{"formula": "(110)-oriented chalcopyrite ZnGeP₂ surface", "case": "7.7 Å film", "xc": "LDA", "remark": "doubtful: it includes the strain energy of another functional's geometry", "surface energy σ [J/m^2]": 1.03}
{"formula": "(100)-oriented K₂PdAs₂ surface", "sg": "Cmcm, #63", "case": "13.2 Å film", "xc": "PBE", "surface energy σ [J/m^2]": 0.29}
{"formula": "(100)-oriented Cu3Ti-type Cu₃Sn surface", "case": "4.3 Å film", "xc": "r²SCAN", "surface energy σ [J/m^2]": 0.99}
{"formula": "InGaPAs", "sg": "Cm", "case": "(010) surface, 8.2 Å film", "xc": "PBE", "surface energy σ [J/m^2]": 0.42}